Computed values

DD-r2SCANH predicts that KMgHF2 (Pmma) has a DD-r2SCANH minimum direct gap minus fundamental gap of 0.00 eV.
DD-r2SCANH with spin-orbit coupling predicts that HgSnF6 (R-3) has a DD-r2SCANH minimum direct gap minus fundamental gap of 0.00 eV.
DD-r2SCANH gives LT-lithium cobalt oxide a DD-r2SCANH minimum direct gap minus fundamental gap of 0.00 eV.
DD-r2SCANH with spin-orbit coupling gives irarsite (IrAsS) (P213) a DD-r2SCANH minimum direct gap minus fundamental gap of 0.49 eV.
DD-r2SCANH with spin-orbit coupling gives RuN3F2 (C2/m) a DD-r2SCANH minimum direct gap minus fundamental gap of 0.28 eV.
DD-r2SCANH gives CaAlB3O7 (Pc) a DD-r2SCANH minimum direct gap minus fundamental gap of 0.29 eV.
DD-r2SCANH with spin-orbit coupling gives SrCdO2 (Pnma) a DD-r2SCANH minimum direct gap minus fundamental gap of 0.08 eV.
DD-r2SCANH with spin-orbit coupling gives YAlF6 (R-3) a DD-r2SCANH minimum direct gap minus fundamental gap of 0.00 eV.
DD-r2SCANH with spin-orbit coupling gives MgGeP2 (I-42d) a DD-r2SCANH minimum direct gap minus fundamental gap of 0.00 eV.
DD-r2SCANH with spin-orbit coupling gives strontium cyanamide (Pnma) a DD-r2SCANH minimum direct gap minus fundamental gap of 0.73 eV.
DD-r2SCANH with spin-orbit coupling gives InPSe2S2 (C2) a DD-r2SCANH minimum direct gap minus fundamental gap of 0.32 eV.
DD-r2SCANH with spin-orbit coupling gives gamma-silver iodide a DD-r2SCANH minimum direct gap minus fundamental gap of 0.00 eV.